First-principles data

Calculations on the (100) surface of TiMo2Ga2 [P4/mbm] (6.7 Å film) with GGA-PBEsol yield a surface energy per unit area of 2.77 J m-2.